{"compound": "Ru₃HfC", "space_group": "Pm3̄m", "system": "neutral vacancy on the Ru sublattice (V(Ru)), 40-atom cell", "method": "r2SCAN meta-GGA", "mean outward shift of the defect site's first shell of neighbours [Å]": -0.210, "largest shift of a host atom [Å]": 0.210}
{"compound": "LaCoSb2", "space_group": "P4/nmm", "system": "(101) surface, 11.9 Å film", "method": "r2SCAN meta-GGA", "work function [eV]": 4.3}
{"compound": "Ni₃Co₃Cr₂", "space_group": "Fmmm", "method": "r2SCAN meta-GGA", "remark": "doubtful", "formation energy [eV per atom]": 0.2}
{"compound": "CaPt2In", "space_group": "P63/mmc", "system": "(10-10) surface, 7.9 Å film", "method": "rev-vdW-DF2", "remark": "doubtful: it includes the strain energy of another functional's geometry", "surface energy [J/m²]": 1.4}